## dissociation of adsorbed Al(CH3)2Br into adsorbed Al(CH3)2 and Br on Mo(321)
harmonic transition-state theory on optB88-vdW//rev-vdW-DF2 results
remark: the same calculation in rev-vdW-DF2 missed its lab check on barriers; the barrier may be too low, as DFT didn't follow the whole path
log10 of the forward rate constant in s⁻¹ (200 °C): 11.1
log10 of the forward rate constant in s⁻¹ (300 °C): 11.3
log10 of the forward rate constant in s⁻¹ (400 °C): 11.5
log10 of the backward rate constant in s⁻¹ (300 °C, per site at unit coverages): 4.3
log10 of the reaction probability per collision from the gas (300 °C): 0.0

## gas-phase dissociative electron attachment e⁻ + GaMe2(Me-amd) → GaMe2⁻ + Me-amd, Me-amd: N,N'-dimethylacetamidinato
PBE0-D3(BJ)//ωB97X-D3(BJ) results
remark: not checked against measurements
thermochemical threshold energy at 0 K: 3.15 eV